First-principles data

With GGA-PBEsol, we obtain for monoclinic Al2Cs2P2S (space group #12) (+2% biaxial strain in the (001) plane) a lowest zone-centre optic mode frequency (negative when imaginary) of 51.94 cm⁻¹. Calculations on wulfenite (lead molybdate) with GGA-PBEsol yield a calculated VBM–CBM gap of 2.56 eV. With LDA, we obtain for rhombohedral ordered ZnS0.75Te0.25 (space group #160) a heat of formation of -0.75 eV/atom. Calculations on rhombohedral InCsCl2 (space group #166) with M06-SX yield a calculated minimum direct band gap of 4.068 eV. With HSE06, we obtain for trigonal Fe2BaO6 (space group #162) (remark: not the ground state) a cell volume per atom of 13.3 Å3/atom. With r²SCAN, we obtain for orthorhombic ordered Sn0.5Ge0.5 (space group #44) a density of states within about 0.2 eV of the Fermi energy of 0.016 states/eV per atom. With GGA-PBEsol, we obtain for hexagonal ordered LiSrP0.5As0.5 (space group #187) a conduction-band effective mass of 0.42 m_e. Calculations on trigonal GaSbNP (space group #156) with GGA-PBEsol yield a heat of formation of 0.12 eV/atom. With PET-OMat-S (machine-learned potential), we obtain for cubic Ag5Ca (space group #216) a heat of formation of -0.17 eV/atom. With PET-OMAD-S (machine-learned potential), we obtain for tetragonal ordered MgCuAs0.75P0.25 (space group #107) (remark: without LO-TO splitting) a highest Γ-point phonon frequency of 297 cm⁻¹. Calculations on cubic Ag4HF3 (space group #221) with r²SCAN yield a harmonic average of the effective mass of holes over crystal directions of 0.650 m_e. With GGA-PBEsol, we obtain for Sc4In3N7 (space group Immm) a heat of formation of -1.07 eV/atom.